Computed values

Q: What does HSE06 hybrid DFT give for ordered Ga0.5Al0.5BAs2 in Cm, monoclinic (same cell size and shape as GaAlB2P4)?
A: The calculated energy gap is 0.9 eV.

Task: estimate the mBJ result for half-Heusler ScRhTe (+1.5% (001) biaxial strain).
Answer: calculated energy gap 0.8 eV

Q: What does HSE06 hybrid DFT give for ScInN2 in R3m (-1% biaxial strain in the (0001) plane)?
A: The calculated energy gap is 2.3 eV.

When SiC (6H, P63mc) is measured, the band gap is 2.86 eV (300 K).
Q: What does HSE06 hybrid DFT give for SiC in Amm2, orthorhombic?
A: The calculated energy gap is 0.0 eV.

Q: What does rMS-RPBEl give for Ag2CuSbTe4 in I-42m?
A: The calculated energy gap is 0.0 eV.

Q: What does DFT (PBEsol) give for Ca2VO4 in Fd-3m, cubic?
A: The calculated energy gap is 0.0 eV.

Q: What does GFN1-xTB (tight binding) give for B4P2AsSb in Pmm2 (at 5 GPa)?
A: The calculated energy gap is 1.1 eV.

Q: What does DSH+SOC give for Ga2TaAsO8 in Cmmm, orthorhombic (-1.2% (010) biaxial strain)?
A: The calculated energy gap is 4.3 eV.

Measurements on CdO (Fm-3m) find an optical gap of 2.29 eV (polycrystal, direct, Burstein-shifted, electron concentration 0.9 to 1.6e20 cm-3, photocurrent quantum yield spectra).
Task: estimate the HSE06 hybrid DFT result for CdO in Fm-3m.
Answer: calculated energy gap 0.9 eV

Task: estimate the WC result for Ba2CaSnS4 in P2/m, monoclinic.
Answer: calculated energy gap 1.5 eV

Task: estimate the AM05 result for HfTa2N in P4/nmm, tetragonal.
Answer: calculated energy gap 0.0 eV

Q: What does HSE06 hybrid DFT give for MnFe2ZnN in P4/mmm, tetragonal (-1% (110) biaxial strain)?
A: The calculated energy gap is 0.0 eV.

Task: estimate the N12 result for Nb4ZnGaC2 in P-6m2.
Answer: calculated energy gap 0.0 eV

Q: What does DFT (PBEsol) give for AlB3N4 in P-43m, cubic (uniaxial strain ∥ [111]: +3%)?
A: The calculated energy gap is 3.3 eV.

Task: estimate the DFT (PBEsol) result for Fr2Tl2I3Br in Pm (+1% uniaxial strain along [001]).
Answer: calculated energy gap 2.7 eV

Task: estimate the DFT-LDA result for Cu10InSn in C2/m, monoclinic (-1.6% (010) biaxial strain).
Answer: calculated energy gap 0.0 eV